DFT results

r²SCAN+rVV10 gives the band of the scissor of SiH2 bonded to Ge and Si (one mode per cell) at the reacting site after the step Si2H6(g) → Si2H5* + H* (at neighbouring atoms of two dimers in one row (bare Si and bare Ge)) on clean Si(001)-(2×1) surface (A_cell = 2.4 nm²) (remark: not checked against measurements; the product may have lower forms) an out-of-plane IR intensity per cell of 8.0 km/mol.
r²SCAN+rVV10 predicts that the band of the bend of OH bonded to Hf and two La (the 2nd highest in wavenumber of 4 such; one mode per cell) at the reacting site after the step O-HfCl3* + H2O → O-HfCl2(OH)* + HCl (earlier: HfCl4 binds at O-H and loses Cl as HCl) on hexagonal La2O3(0001) hydroxylated to 10.0 OH groups per nm² (A_cell = 1.2 nm²) (remark: not checked against measurements; one of several forms of this termination; the product may have lower forms) has an out-of-plane IR intensity per cell of 4.8 km/mol.
DFT (PBEsol) predicts that the band of the antisymmetric Mo-O stretch of O bonded to two Hf and Mo (mixed with the skeletal bend at Hf bonded to seven O; skeletal bend at Mo bonded to five O; the higher in wavenumber of 2 such; one mode per cell) at the reacting site after the step O-H* + O-MoO2Cl* → (O)2MoO2* + HCl (earlier: MoO2Cl2 binds at O-H and loses Cl as HCl) on OH-terminated monoclinic HfO2(001) (7.6 bridging OH nm⁻²) (A_cell = 1.1 nm²) (remark: not checked against measurements; the product may have lower forms; less sure, as it couples to atoms that were held) has an out-of-plane IR intensity per cell of 6.3 km/mol.
rev-vdW-DF2 predicts that the band of the symmetric Mo-Cl stretch of Cl bonded to Mo (one mode per cell) at the reacting site before the step O-MoCl4* + BEt3 → O-MoEtCl3* + BEt2Cl (earlier: MoCl5 binds at O-H and loses Cl as HCl) on hydroxylated (101) face of α-cristobalite SiO2 with 4.9 OH nm⁻² present as single silanols (A_cell = 1.6 nm²) (remark: not checked against measurements; less sure, as it couples to atoms that were held) has an out-of-plane IR intensity per cell of 15 km/mol.
DFT (PBEsol) predicts that the band of the symmetric C-H stretch of CH3 bonded to N (2 modes per cell) at the reacting site before the step O-H* + O-SiMe2(NMe2)* → (O)2SiMe2* + HNMe2 (earlier: SiMe2(NMe2)2 binds at O-H and loses NMe2 as HNMe2) on hydroxylated alpha-Al2O3 (0001) carrying 15.3 × 10¹⁴ bridging OH/cm² (A_cell = 1.4 nm²) (remark: not checked against measurements; rough, from few k-points) has an infrared band strength per cell, summed over the two in-plane axes of 94 km/mol.
rev-vdW-DF2 predicts that the band of the bend of SiH bonded to three Ru (mixed with the antisymmetric stretch of H bonded to Ru and Si; symmetric stretch of H bonded to Ru and Si; the higher in wavenumber of 2 such; one mode per cell) at the reacting site before the step SiH3* → SiH2* + H* (earlier: SiH4 dissociates at its bond to H) on pristine Ru(0001) slab (A_cell = 1.0 nm²) (remark: not checked against measurements; other bonds also changed, which the equation doesn't show) has an out-of-plane IR intensity per cell of 0.0 km/mol.
DFT (PBEsol) gives the band of the scissor of SiH2 bonded to C and Si (one mode per cell) at the reacting site after the step SiH3CH3(g) → SiH2CH3* + H* (at the two atoms of one dimer (bare Si and bare Si)) on clean Si0.5Ge0.5(001)-2×1 (A_cell = 2.5 nm²) (remark: not checked against measurements; the product may have lower forms; rough, from few k-points) an infrared band strength per cell, summed over the two in-plane axes of 85 km/mol.
DFT (PBEsol) predicts that the band of the O-H stretch of OH bonded to Ga (one mode per cell) at the reacting site before the step O-H* + MoO2Cl2 → O-MoO2Cl* + HCl on amorphous InGaZnO4 with 6.9 OH per nm² (1.2 nm² cell) (remark: not checked against measurements; one small patch, and a learned potential made the glass) has an out-of-plane IR intensity per cell of 11 km/mol.
r²SCAN+rVV10 gives the band of the bend of NH bonded to three Al (the higher in wavenumber of 2 such; one mode per cell) at the reacting site before the step O-H* + MoO2Cl2 → O-MoO2Cl* + HCl on (10-10) surface of AlN with one OH group bonded to each outermost aluminum and one hydrogen atom to each outermost nitrogen (A_cell = 0.9 nm²) (remark: not checked against measurements) an out-of-plane IR intensity per cell of 0.0 km/mol.
DFT (PBEsol) predicts that the band of the Si-N stretch of NH bonded to Hf and Si (one mode per cell) at the reacting site after the step N-H* + Hf(NMe2)4 → N-Hf(NMe2)3* + HNMe2 on (0001)-oriented β-Si3N4 with 6.0 NH2 and 6.0 NH surface species per nm² (A_cell = 1.5 nm²) (remark: not checked against measurements; the product may have lower forms; rough, from few k-points) has an infrared band strength per cell, summed over the two in-plane axes of 31 km/mol.
r²SCAN+rVV10 gives the band of the skeletal bend at Mo bonded to Cl and four O (mixed with the skeletal bend at Ga bonded to Cl and three O; one mode per cell) at the reacting site after the step MoO2Cl2 → MoO2Cl* + Cl* on bare beta-Ga2O3 (010) (A_cell = 1.4 nm²) (remark: not checked against measurements; other bonds also changed, which the equation doesn't show; the product may have lower forms; less sure, as it couples to atoms that were held) an out-of-plane IR intensity per cell of 17 km/mol.